{"formula": "In2SeS", "sg": "P63mc", "case": "sheet, 3 layers", "xc": "r2SCAN+D3(BJ)", "cleavage energy [J m-2]": 0.26}